First-principles data

hybrid DFT (HSE06) run on dititanium oxide, film with its surfaces parallel to the (101̄1) planes, thickness ~11 Å, Ni replacing the outermost Ti atoms (remark: doubtful: this k-mesh is coarse for a metal) finished: work function Φ = 4.3 eV
DFT (LDA) run on ordered CuIn₀.₂₅Ga₀.₇₅O₂ (C2/m), neutral vacancy on the Ga sublattice (site 1 of 2), simulation box of 32 atoms finished: average outward relaxation of the first-neighbor shell around the defect = 0.163 Å, greatest distance moved by any host atom = 0.222 Å
hybrid DFT (HSE06) run on YScN₂, film with its surfaces parallel to the (110) planes, slab thickness ca. 10 Å, Miller indices {100} in the underlying cubic lattice, Al substitution at the outermost Y positions finished: calculated band gap = 1.5 eV
DFT-PBEsol run on dyscrasite (Ag₃Sb) (Pmm2), Ag-site Mg (site 3 of 3), substituted fraction x = 1/24 finished: average DOS within approximately ±0.4 eV of the Fermi level = 0.258 states/eV per atom
r2SCAN+D4 run on LiGaSe2, (11-20) film, about 8 Å thick (on the ordered crystal's own axes), with Te for the outermost Se finished: VBM depth below vacuum = 5.9 eV
RPBE run on NbWO4 (Cmmm), (010) surface, 14.1 Å film finished: average DOS within approximately ±0.2 eV of the Fermi level = 0.488 states/eV per atom
DFT-PBEsol run on ordered Ge₀.₅Si₀.₅O₂ (P2₁) finished: cell volume per atom = 15 A^3/atom
optB88-vdW run on Nb₂CSn MAX phase, C-site N, 25% N-doped finished: average DOS within approximately ±0.4 eV of the Fermi level = 0.535 states/eV per atom
DFT (r2SCAN) run on stishovite (SiO2) (P42/mnm), (100) surface, 12.7 Å film finished: conduction band minimum below the vacuum level = 3.4 eV; vs measured: SiO2 (phase not stated): electron affinity 0.9 eV
DFT-PBE run on MgZnSiO₄ (Imma) finished: harmonic mean of the directional hole effective masses = 1.163 mₑ
rev-vdW-DF2 run on ordered Sn₀.₁₂₅Ge₀.₈₇₅Se₀.₆₂₅S₀.₃₇₅ (Pm) finished: cell volume per atom = 23 A^3/atom
MACE-MPA-0 (machine-learned potential) run on Ta₂Ga₃Ag₃ (P4̄m2) (remark: doubtful: the cell and its end members may not have kept one structure) finished: energy of mixing ΔE_mix (reference states: TaGa₃ and TaAg₃, both in space group I4/mmm) = 128.0 meV/atom